DFT results

When the TiN/Al₀.₆₇Sc₀.₃₃N/TiN stack in short circuit ((0001)-oriented wurtzite film, Ti-terminated (111) electrodes) (8 cation planes thick, ordered alloy with zigzag chains of the rarer cation, rock-salt TiN strained to fit the film, single domain, with Si in place of all the outermost cations at its top interface, polarized toward the top interface, planes counted from the interface that the polarization points away from) is calculated with r2SCAN+rVV10 (remark: not checked against measurements; the electrode is strained by up to 5.6%), the avg. cation Bader charge, cation plane no. 7 is 2.25 e and the avg. cation Bader charge, cation plane no. 8 is 1.16 e. When a shorted capacitor of wurtzite AlN (0001) between NiAl(110) electrodes (8 cation planes thick, CsCl-type NiAl strained to fit the film, abrupt single-domain model, polarized from bottom to top, with one N moved from the film's outermost layer into the electrode at the bottom interface, one per 42 Å², neutral cell, planes counted from the interface that the polarization points away from) is calculated with r2SCAN+rVV10 (remark: not checked against measurements; the electrode is strained by up to 6.0%; an electrode reconstructed), the avg. cation Bader charge, cation plane no. 7 is 2.39 e and the avg. cation Bader charge, cation plane no. 8 is 2.28 e. We ran r2SCAN+rVV10 on a short-circuited Pt(111)/wurtzite Al₀.₆₇Sc₀.₃₃N(0001)/Pt(111) capacitor (8 cation planes thick, ordered alloy with zigzag chains of the rarer cation, fcc Pt strained to fit the film, abrupt single-domain model, polarized from bottom to top, with one N vacancy in the layer of cation plane 7 from the bottom, one per 55 Å², neutral cell, planes counted from the interface that the polarization points away from) (remark: not checked against measurements) and found that its avg. cation Bader charge, cation plane no. 7 is 1.99 e and its avg. cation Bader charge, cation plane no. 8 is 2.18 e. We ran r2SCAN+rVV10 on the TiN/AlN/TiN stack in short circuit ((0001)-oriented wurtzite film, Ti-terminated (111) electrodes) (8 cation planes thick, rock-salt TiN strained to fit the film, abrupt single-domain model, with 1 N added for each outermost cation at its top interface, polarized away from the top interface, planes counted from the interface that the polarization points away from) (remark: not checked against measurements; an electrode reconstructed) and found that its avg. cation Bader charge, cation plane no. 7 is 2.39 e and its avg. cation Bader charge, cation plane no. 8 is 1.48 e. We ran r2SCAN+rVV10 on a shorted capacitor of polar (Pca21) Hf0.5Zr0.5O2 (001) between Ti-ended TiN(111) electrodes (8 cation planes thick, ordered alloy, rock-salt TiN strained to fit the film, abrupt single-domain model, polarization counted from cubic fluorite, with Mo in place of the metal of the electrode's first plane at its top interface, polarized toward the top interface, planes counted from the interface that the polarization points away from) (remark: not checked against measurements) and found that its avg. cation Bader charge, cation plane no. 7 is 2.66 e and its avg. cation Bader charge, cation plane no. 8 is 2.28 e. When a Pca2_1 Hf₀.₅Zr₀.₅O₂(001) ferroelectric capacitor with RuAl(110) top and bottom electrodes in short circuit (8 cation planes thick, ordered alloy, CsCl-type RuAl strained to fit the film, abrupt single-domain model, polarization counted from cubic fluorite, with 1/2 O added for each outermost cation at its top interface, polarized away from the top interface, planes counted from the interface that the polarization points away from) is calculated with r2SCAN+rVV10 (remark: not checked against measurements), the avg. cation Bader charge, cation plane no. 7 is 2.66 e and the avg. cation Bader charge, cation plane no. 8 is 2.34 e. We ran r2SCAN+rVV10 on a ferroelectric Pca2_1 Hf₀.₅Zr₀.₅O₂(001) film sandwiched between Mo(110) electrodes under short-circuit conditions (8 cation planes thick, ordered alloy, bcc Mo strained to fit the film, abrupt single-domain model, polarization counted from cubic fluorite, with Al in place of the metal of the electrode's first plane at its top interface, polarized toward the top interface, planes counted from the interface that the polarization points away from) (remark: not checked against measurements) and found that its avg. cation Bader charge, cation plane no. 7 is 2.66 e and its avg. cation Bader charge, cation plane no. 8 is 2.24 e. When a shorted capacitor of wurtzite Al0.67Sc0.33N (0001) between Mo(110) electrodes (8 cation planes thick, ordered alloy with zigzag chains of the rarer cation, bcc Mo strained to fit the film, abrupt single-domain model, polarized from bottom to top, with one N vacancy in the layer of cation plane 2 from the bottom, one per 83 Å², neutral cell, planes counted from the interface that the polarization points away from) is calculated with r2SCAN+rVV10 (remark: not checked against measurements), the avg. cation Bader charge, cation plane no. 7 is 2.22 e and the avg. cation Bader charge, cation plane no. 8 is 2.03 e.